third transition state in the aqueous cleavage of the Si-Ge bond of SiH2-Ge on an edge of a ten-atom cage cut from silicon and capped with H, as on a (100) face, with Si elsewhere (a cluster model of SiGe) by HF2⁻, 3 further explicit waters, etchant at 1 mol/L, associative path; at this point: H transfer | ωB97M-V/SMD//B3LYP-D4 | Si-Ge Wiberg bond order (bond to the leaving group) 0.05 | IAO partial charge of the central Si 0.89 e | partial charge on the leaving germanium from intrinsic atomic orbital analysis -0.23 e
interstitial H in amorphous Ga-Zn oxide (Ga:Zn = 1:2), mean over samples | HSE06 (relaxed in HSE06) + transition-state theory with r2SCAN prefactors (remark: a learned potential made the glass; the activation energy is too high, to judge by measurements) | log10(D [cm²/s]) (q = +1, T = 100 °C) -18.9 | log10(D [cm²/s]) (q = +1, T = 200 °C) -15.2